Calculations on Zr6AlSb2 in P-62m with r²SCAN yield a bulk modulus of 113 GPa.
With r2SCAN+rVV10, we obtain for MoNd2O12Te3 in Pnma an in-plane electron effective mass of 1.3 m₀, an electron effective mass for density of states calculations of 2.6 m₀, a CB effective density of states at room temperature of 1.1e+20 cm^-3, an energy separation to the next conduction band of 0.00 eV, an effective hole mass of 3.9 m₀ and an in-plane hole effective mass of 2.7 m₀.
With HSE, we obtain for CoF6Fr3 in P-1 a maximum magnitude of the atomic-sphere moment μ(Co) of 3.21 Bohr magnetons and a maximum magnitude of the atomic-sphere moment μ(F) of 0.12 Bohr magnetons.
With r²SCAN, we obtain for AlGeV in Fdd2 a modulus of elasticity in shear of 95.2 GPa, a modulus of elasticity of 225 GPa, a Poisson's ratio of 0.18, a ρ of 5.74 g/cm³, an incompressibility K of 118 GPa and a universal anisotropy index (5G_V/G_R + K_V/K_R − 6) of 0.47.
With r2SCAN+rVV10, we obtain for Na3Tl3CdCl8 in R-3m an electron effective mass for density of states calculations of 0.61 m₀, a CB effective density of states at room temperature of 1.2e+19 cm^-3, an energy separation to the next conduction band of 0.62 eV, an effective hole mass of 1.1 m₀, an effective hole mass for density of states calculations of 1.6 m₀ and a N_v at room temperature of 5e+19 cm^-3.
Calculations on Cu3LaPt2 in Cmmm with r²SCAN yield a modulus of elasticity in shear of 62.8 GPa, a modulus of elasticity of 165 GPa, a Poisson's ratio of 0.32, a ρ of 12.1 g/cm³, an incompressibility K of 150 GPa and a universal anisotropy index (5G_V/G_R + K_V/K_R − 6) of 0.15.
With r²SCAN, we obtain for F5Fr2ORbZr in I4mm a F 2p PDOS per atom integrated over occupied states of 5.7 and an occupied F 2p band center relative to the valence band maximum of -2.96 eV.
Calculations on Tl2F3 in C2/m with r²SCAN yield an enthalpy of formation of -1.92 eV per atom.
With r²SCAN, we obtain for BaNiP2Ru in I-4m2 a volume-normalised absorption cross-section of a small spherical particle in water over 400–700 nm of 20 μm²/μm³ and a volume-normalised absorption cross-section of a small spherical particle in water over 700–1350 nm of 9.0 μm²/μm³.
With r2SCAN+U, we obtain for BiMg2MnO6 in Cmcm a m_h* (∥ a) of 2.2 m₀, a m_h* (∥ c) of 4.6 m₀ and a m_h* along b of 28 m₀.
With r2SCAN+rVV10, we obtain for CsLi2Cl3 in Pbcn a ratio of bulk modulus to shear modulus of 2.31, a longitudinal speed of sound of 3.46 km/s, a shear-wave speed c_s of 1.81 km/s, an average sound velocity of 2.03 km/s, a Debye characteristic temperature of 206 K and an amorphous limit of the lattice thermal conductivity of 0.46 W m-1 K-1.
Calculations on K2La2Se6U in C2/m with r2SCAN+rVV10 yield an energy above the ground-state hull of 49 meV atom⁻¹, a cohesive energy of the solid of 4.87 eV per atom, a ρ of 4.79 g/cm³ and an energy of formation including the spin-orbit interaction of -1.914 eV per atom.